DFT results

When SnPbCd<sub>2</sub>Br<sub>4</sub>I<sub>4</sub> in P-1, triclinic is calculated with SevenNet-l3i5 (machine-learned potential) (remark: doubtful: it includes the strain energy of another functional's geometry), the energy of mixing ΔE<sub>mix</sub> (reference states: PbCdBr<sub>2</sub>I<sub>2</sub> and SnCdBr<sub>2</sub>I<sub>2</sub>, both in space group C2/m) is 0.129 meV per atom.